Computed values

With DFT-LDA, we obtain for Ta2Ni3 (space group P4/nmm) (+1% biaxial strain in the (001) plane) a calculated band-gap energy of 0.00 eV. With B3LYP, we obtain for triclinic C₁₀H₁₀FeN₄O₁₀ (space group P1̄, no. 2) (pressure: 4.5 GPa) a total magnetic moment per atom of 0.11 μ_B/atom.